First-principles data

SCAN predicts that an atomically thin sheet of niobium selenide (NbSe<sub>2</sub>) has a workfunction of 5.7 eV.
rev-vdW-DF2 predicts that vanadium platinum telluride (VPtTe<sub>4</sub>) (P2/m) (external pressure of 4 GPa) has a magnetization M of 0.3 μ_B/atom.
DFT-PBE gives barium strontium aluminum germanide (BaSrAl<sub>7</sub>Ge) (P4mm) an E<sub>form</sub> of -0.3 eV per atom.
DFT-PBEsol gives BAlP<sub>2</sub> (R3m) a calculated density of 2.615 g/cm3, a ⟨d<sub>NN</sub>⟩ of 2.076 Å, a unit-cell edge length a of 3.505 Å, a cell length c of 17.86 Å and a mean distance between the boron site and the 4 closest atoms of 2.075 Å.
MACE-MPA-0 (machine-learned potential) gives CdZn2O3 (P63mc) an E<sub>form</sub> of -1.4 eV per atom.
SevenNet-l3i5 (machine-learned potential) gives InB<sub>4</sub>Sb<sub>5</sub> (Cm) a θ<sub>D</sub> from the mean sound velocity of 292.9 K.
rev-vdW-DF2 predicts that W2Mo2Se5Te3 (P3m1) has an E<sub>form</sub> of -0.4 eV per atom.
DFT (r2SCAN) predicts that Sn<sub>3</sub>Ge<sub>2</sub>Si (Cm) (uniaxial [100] strain of -2.4%) has a density of states N(E) averaged over approximately E<sub>F</sub> ± 0.2 eV of 0.041 states/eV per atom, a strain-induced change in total energy of 5.862 meV atom⁻¹ and a uniaxial stress (tension positive) of -2.671 GPa.
DFT-PBEsol predicts that HfZrC2 (R-3m) (+2% biaxial strain in the (0001) plane, other dimensions held) has a lowest zone-center optical phonon frequency (negative if imaginary) of 154.1 1/cm.
rVV10 predicts that ordered Sn<sub>0.5</sub>Ge<sub>0.5</sub>Te (Pmn2<sub>1</sub>) (-2.25% biaxial strain parallel to (010), zero out-of-plane strain) has a ⟨d<sub>NN</sub>⟩ of 2.920 Å, a min. Te–1NN distance of 2.812 Å and a distance from Te to its farthest first-shell neighbor of 3.029 Å.
DFT-PBEsol gives ordered CdSe<sub>0.5</sub>Te<sub>0.5</sub> (P2) a G<sub>H</sub> of 16.97 GPa and a VRH Young's modulus of 44.19 GPa.
RPBE gives Co3NiCu2 (Cm) (+2% uniaxial strain along [010]) a density of states N(E) averaged over approximately E<sub>F</sub> ± 0.2 eV of 0.966 states/eV per atom, a spin polarization near the Fermi level of -65.85 % and a max. atomic spin moment m<sub>s</sub> of 1.696 Bohr magnetons.
DFT-PBEsol gives hexagonal WC a ρλ figure of merit for c-axis transport of 26.96 10⁻¹⁶ Ω m².
PBE+D3(BJ) predicts that WReS<sub>2</sub>Te<sub>2</sub> (P-6m2) has an E<sub>form</sub> of -0.3 eV per atom.
LAK gives a sheet of GeSe (on the lattice of GeTe) a hole effective mass (harmonic mean over directions) of 0.312 m_0.
DFT-PBE gives an atomically thin sheet of ScInSe<sub>2</sub>Te (using the ScAsSe<sub>2</sub>Te cell parameters) (remark: doubtful) an ionization potential of 5.4 eV.